harmonic transition-state theory on optB88-vdW//rev-vdW-DF2 gives the reaction SiCl2F2* → SiClF2* + Cl* on Si-terminated CoSi2(111) (remark: the same calculation in rev-vdW-DF2 missed its lab check on barriers) a log10 of the forward rate constant in s⁻¹ at 200 °C of 0.3, a log10 of the forward rate constant in s⁻¹ at 300 °C of 2.4, a log10 of the forward rate constant in s⁻¹ at 400 °C of 3.9, a log10 of the reverse reaction rate per site in s⁻¹ at unit coverages and 300 °C of -2.9 and a log10 of the reactive sticking coefficient at 300 °C of -10.4.

r2SCAN+rVV10 predicts that a full inhibitor layer of 2,2,6,6-tetramethyl-3,5-heptanedione (enol) (bound by Hthd + OH* → C11H19O2* + H2O) on amorphous Al2O3 surface bearing 7.2 OH groups per nm² (1.11 nm² cell, 1.8 molecules per nm²) (remark: one patch of a glass that a learned potential made; the slab has a lower form) has a diameter of the largest gap after removing the most weakly bound molecule of 5.0 Å, a covered area fraction (van der Waals spheres) of 0.93, a maximum opening diameter of 1.2 Å and an average height of each molecule's highest atom above the surface of 5.3 Å.

DFT (r2SCAN) gives the F interstitial adjacent to the vacancy in Si (charge +1, Cs symmetry, local vibrational mode: the only one, mainly a stretch of Si-F) (remark: the structure may be metastable in r2SCAN) a proportion of the vibrational mode's kinetic energy localised on the fluorine of the defect of 0.55, a squared amplitude of the normalized mass-weighted eigenvector on a Si atom 1.65 Å from the defect F of 0.45 and an angle between ⟨111⟩ and the displacement of the defect F atom of 8 °.

transition-state theory on r2SCAN+rVV10 gives MoO2Cl2 adsorbed on a full inhibitor layer of methanesulfonic acid (bound by MeSO3H + OH* → CH3SO3* + H2O; 3.4 per nm²), less one molecule per cell, on amorphous SiO2 surface bearing 4.1 OH groups per nm² (1.45 nm² cell, gas at 10 Pa) (remark: not checked against measurements; one patch of a glass that a learned potential made; the slab has a lower form; with estimated vibrations) a log10 of the equilibrium site occupancy (fraction of sites) by the intact molecule at 400 °C, neglecting reactions of -8.0.

ωB97M-V//ωB97X-D3(BJ) predicts that the gas-phase dissociative electron attachment e⁻ + GaMe2(NEt2) → GaMe2⁻ + NEt2 (remark: not checked against measurements) has an E_th (thermochemical, 0 K) of 2.38 eV.

transition-state theory on rev-vdW-DF2//r2SCAN+rVV10 predicts that the reaction nPrCOOH → C4H7O2* + H* (by C-H scission; nPrCOOH = butanoic acid) on clean ruthenium (0001) surface (1.01 nm² cell, gas at 10 Pa) (remark: this method missed its lab check on sticking probabilities) has an Arrhenius parameter E_a for the rate constant from the adsorbed state at 250 °C of 0.23 eV, a log10[k(250 °C)/s⁻¹] for the adsorbed precursor state reacting of 9.8, a log10 k_r (reverse reaction, k_r in s⁻¹) at 250 °C of 5.8 and a log10 of the reactive sticking coefficient at 250 °C of 0.0.

DFT (r2SCAN) predicts that substitutional Si at the Al site of the Σ5 (310)[001] symmetric tilt grain boundary in CsCl-type RuAl (substituting for Al 3.2 Å from the boundary plane, one solute atom per 0.84 nm²) (remark: not checked against measurements) has a solute binding energy relative to a substitutional site in bulk RuAl, negative if bound of 0.29 eV.

optB88-vdW//r2SCAN+rVV10 predicts that the reaction Ru(PhEt)(Et-chd) → Ru(PhEt)* + Et-chd (Ru(PhEt)(Et-chd) = (1-ethyl-1,4-cyclohexadiene)(ethylbenzene)ruthenium) on Cu2O(100) with 5.6 bridging OH per nm² (a model of copper's native oxide) (1.43 nm² cell) (remark: r2SCAN+rVV10 missed its lab check on barriers; a higher saddle may lie on the way; a lower path may exist; crowded by its periodic images) has an activation barrier from the adsorbed state of 2.41 eV.

a collision-limit estimate on ωB97M-V//PBE0-D3(BJ) predicts that the gas-phase reaction InF3(SMe2) → InF3 + Me2S (remark: not checked against measurements) has a log10 of an upper bound on the high-pressure rate constant in s⁻¹ at 200 °C of 3.6, a log10 of an upper bound on the high-pressure rate constant in s⁻¹ at 300 °C of 5.9 and a log10 of an upper bound on the high-pressure rate constant in s⁻¹ at 400 °C of 7.6.

ωB97M-V/SMD//B3LYP-D4 with 12 explicit outer waters gives the aqueous half-reaction [Au(OH)4]⁻ + 2 H⁺ + 2 e⁻ ⇌ [Au(OH)2]⁻ + 2 H2O (remark: the method's mean absolute error on like measurements is 0.19 V) a standard reduction potential vs. SHE of 1.10 V.

HSE06 + Boltzmann transport with a constant mean free path gives Sr2LiGe3 (space group Fddd) (r2SCAN structure, axes a < b < c) (remark: the same calculation in r2SCAN missed its lab check; its Fermi surface is small, so slight doping could change this greatly; so anisotropic that a polycrystal's value can lie far from the mean) an apparent carrier concentration from the magnitude of the mean Hall coefficient at 295 K of 0.442 ×10²² cm⁻³ and a Hall-effect mobility at 295 K per nm of carrier mean free path of 0.880 cm²/Vs.

r2SCAN + Boltzmann transport with a constant mean free path predicts that BaZnSi (space group P63/mmc) (r2SCAN structure) (remark: not checked against measurements) has a Δρ_⊥/ρ_0 (orbital, averaged over three axes, Bλ = 100 T·nm) of 1.5 %, a Δρ_⊥/ρ_0 (orbital, averaged over three axes, Bλ = 1000 T·nm) of 60 %, an orbital magnetoresistance with field parallel to current (average of three axes, B times mean free path = 100 T nm) of 0.14 % and an orbital magnetoresistance with field parallel to current (average of three axes, B times mean free path = 1000 T nm) of 4.0 %.

RPBE//r2SCAN+rVV10 predicts that the etch reaction CuI(s) + CO(g) → CuI(CO)(g) of solid CuI (space group F-43m) (remark: only r2SCAN+rVV10 has a lab check's verdict) has an overall reaction energy per atom removed of -0.30 eV.

DFT (PBEsol) predicts that non-polar orthorhombic (Pbcn) HfO2 with N on 9.38% of the anion sites and compensating vacancies on 4.69% of the O sites (stress-free, Hf32O55N6 cell) (remark: not checked against measurements) has a shortest lattice parameter of the pseudocubic cell of 4.988 Å, a middle pseudocubic lattice parameter of 5.218 Å and a longest edge of the pseudocubic cell of 5.647 Å.

RPBE gives B2 AlIr (space group Pm-3m) (remark: not checked against measurements) a squared free-carrier (Drude) plasma energy of 18.9 eV².

DFT (r2SCAN) predicts that Ce-substituted HfO2 with the tetragonal P42/nmc structure and an Ce cation fraction of 25% (stress-free, one quasi-random Hf24Ce8O64 cell) (remark: the same calculation in r2SCAN+rVV10 missed its lab check; the tetragonal cell is distorted, and is tetragonal only on average) has an E − E_Pca2_1 of 15.1 meV per formula unit.

r2SCAN + SOC + Boltzmann transport with a constant mean free path gives Ta5B6 (space group Cmmm) (r2SCAN structure, axes a < c < b) (remark: the same calculation in r2SCAN missed its lab check) an apparent carrier concentration from the magnitude of the mean Hall coefficient at 295 K of 2.10 ×10²² cm⁻³ and a Hall-effect mobility at 295 K per nm of carrier mean free path of 2.21 cm²/Vs.

hybrid DFT (HSE06) gives H interstitial near the m-ZrO2(001)/a-SiO2 interface (4.7 Å into the monoclinic ZrO2 from interface 1, bonded to 1 O at charge +1, bonded to 3 Zr at charge -1) (remark: one site in one model) a total spin magnetisation in charge state +1 of 0.00 μB, a H–O bond length, the shortest bond of the H atom, in charge state +1 of 0.964 Å and a net atomic charge on the H atom from IAO population analysis, charge state +1 of 0.37 e.

scalar-relativistic r2SCAN predicts that an isolated pair of neutral Se and In atoms (lowest electronic state found, spin-unrestricted) has a spin-squared expectation value ⟨S²⟩ at 0.3 Å of 0.75, a spin-squared expectation value ⟨S²⟩ at 0.35 Å of 0.75, a spin-squared expectation value ⟨S²⟩ at 0.45 Å of 3.75, a spin-squared expectation value ⟨S²⟩ at 0.5 Å of 0.82, a spin-squared expectation value ⟨S²⟩ at 0.6 Å of 3.75 and a spin-squared expectation value ⟨S²⟩ at 0.7 Å of 0.76.

HSE06 on r2SCAN geometries predicts that an In atom (bonded to 5 O; 3.53 Å from the defect) at an O vacancy holding one H (charge -1; as H on metal; the missing O was bonded to 2 In, 1 Ga and 1 Zn; nearest metals Ga at 1.9 Å, Zn at 1.9 Å, In at 2.1 Å, In at 2.3 Å and In at 3.7 Å) in amorphous phase of In-Ga-Zn-O with 3:1:2 cation stoichiometry (remark: such values missed their lab check, which had only other elements; a learned potential made the glass; metals trap two of the electrons, and in HSE06 such forms are almost never as stable as charge +1) has a C_Q(¹¹⁵In) of -283 MHz.

HSE06 on r2SCAN geometries gives an O atom (bonded to 1 In and 3 Zn; 2.94 Å from the defect) at interstitial H (charge -1; as a hydroxyl; nearest metals Zn at 2.3 Å, Zn at 2.5 Å, Zn at 2.7 Å, In at 2.7 Å and In at 2.8 Å) in amorphous In-Ga-Zn oxide (In:Ga:Zn = 4:2:3) (remark: such values missed their lab check; a learned potential made the glass; it may ionize in a larger cell; metals trap two of the electrons, and in HSE06 such forms are almost never as stable as charge +1) a ¹⁷O quadrupolar coupling constant C_Q of -3.46 MHz.

HSE06 on r2SCAN geometries gives an O atom (bonded to 2 In and 2 Zn; 3.72 Å from the defect) at interstitial H (charge -1; as H on metal; nearest metals Zn at 1.6 Å, In at 1.9 Å, Zn at 2.7 Å, Zn at 2.8 Å and Zn at 2.8 Å) in a-InZnO (In:Zn = 1:2) (remark: such values missed their lab check; a learned potential made the glass; the structure isn't a minimum in HSE06; usually not the lowest form at this charge) a ¹⁷O quadrupolar coupling constant C_Q of 2.71 MHz.

TASK on r2SCAN+rVV10 geometries predicts that 2H-WSe2 (P63/mmc) with Ta on 12.5% of the W sites (2.0×10²¹ cm⁻³) (bulk layered crystal, periodic array of neutral dopants, at the undoped r2SCAN+rVV10 lattice, no spin-orbit coupling) (remark: not checked against measurements; the sampled k-points may miss some valleys) has an E_V − E_F (undoped host with the same number of holes in jellium) of 0.468 eV.

transition-state theory on PBEsol with r2SCAN+rVV10's prefactor predicts that a single Ir adatom at an Ag-substituted A-type step of Ir(111), with every second edge atom replaced by Ag (remark: the same calculation in r2SCAN+rVV10 missed its lab check on barriers; the adatom is metastable, as it's lower once it enters or rearranges the surface; the added element's arrangement is assumed) has a downhill hop rate across the step edge, per path, 25 °C of 8.7e-14 s⁻¹, a downhill hop rate across the step edge, per path, 100 °C of 1.2e-08 s⁻¹, a downhill hop rate across the step edge, per path, 250 °C of 0.0080 s⁻¹ and a downhill hop rate across the step edge, per path, 400 °C of 14 s⁻¹.

HSE06-D3//r2SCAN+rVV10 predicts that Hf(NMe2)4 adsorbed on amorphous HfO2 with 6.7 OH per nm² (coverage 0.84 per nm², intact) (remark: not checked against measurements; one small patch, and a learned potential made the glass; at best metastable, as a reacted form is lower in r2SCAN+rVV10; a bond of the surface opens) has an adsorption energy (negative if bound) of -2.18 eV.

ωB97M-V//ωB97X-D3(BJ) predicts that gaseous CClBrI (name: bromochloroiodomethyl radical) has a C 2p AO contribution to the excess-electron MO (optimized anion) of 36 %, a C 2s AO contribution to the excess-electron MO (optimized anion) of 19 %, an I 5p AO contribution to the excess-electron MO (optimized anion) of 18 %, a Br 4p AO contribution to the excess-electron MO (optimized anion) of 13 %, a Cl 3p AO contribution to the excess-electron MO (optimized anion) of 11 % and a root-mean-square radius of the excess electron's orbital at the optimized anion geometry of 2.0 Å.

DFT (r2SCAN) gives the Cu adatom on Al/Cu-terminated θ-CuAl2(101) (top atoms shifted to the lowest form found in the cut's own cell) (remark: not checked against measurements; its lowest form is Cu on Al's site plus Al adatom; this form of the face wouldn't be stable in equilibrium) an E_f^eff at 300 °C (relative to stoichiometric bulk) of 0.20 eV.

CCSD(T)//ωB97X-D3(BJ) predicts that dissociative electron attachment to gas-phase ZnFCl yielding ZnF⁻ + Cl (remark: not checked against measurements) has an E_th (thermochemical, 0 K) of 2.50 eV.

r2SCAN+rVV10 gives a substrate-free Hf0.5Zr0.5O2 film with a thickness of 8 cation layers, cut parallel to the (011) plane of the polar Pca21 crystal (polar axis c, Hf and Zr in alternate planes, with 3 × (O replaced by 2 F) on each face per 37 Å² cell) (remark: not checked against measurements) an average bond distance in metal layer 7 counting from the positively polarised surface of 2.142 Å and an average bond distance in metal layer 8 counting from the positively polarised surface of 2.051 Å.

ωB97M-V/SMD//B3LYP-D4 with 12 explicit outer waters and a learned potential's vibrations predicts that the aqueous conversion of [Cd(C2O4)(H2O)4] (octahedral, singlet, ligand bound by 2 carboxyl O) to [Cd(C2O4)(H2O)5] (capped trigonal prismatic, singlet, ligand bound by 2 carboxyl O) (balanced by liquid water; ligand, in any protonation state: oxalate) (remark: not checked against measurements; unsure by about 10 kJ/mol) has a standard Gibbs free energy change at 25 °C of 12.0 kJ/mol.

RPBE on rescaled r2SCAN geometries predicts that an additional Cl atom in a-Ta4N5 (in one cell, at the highest saddle of the easiest endless path, with nearby atoms Ta 2.47, N 2.53, N 2.55, Ta 2.55, N 2.58, Ta 2.60, Ta 2.78, N 2.81, Ta 2.81, Ta 2.96 Å away, without zero-point energy) (remark: not checked against measurements; a most stable site has a host atom moved to another place, and a lower one may have been missed; an unconverged hop may be higher; for H in metallic glasses such barriers are mostly above the measured ones; a learned potential made the glass) has an activation energy for diffusion Q_d of 3.00 eV.

r2SCAN+rVV10 with HSE06 band edges predicts that a Cd-for-W substitution in 2H-WSe2 (space group P6_3/mmc) has an E(+/0) - E_VBM of 0.13 eV, a donor ionization energy (+/0) of 1.37 eV, an acceptor ionization energy (0/−) of 0.45 eV, an E_CBM - E(0/−) of 1.06 eV, an E(−/2−) - E_VBM of 1.16 eV and an E_CBM - E(−/2−) of 0.34 eV.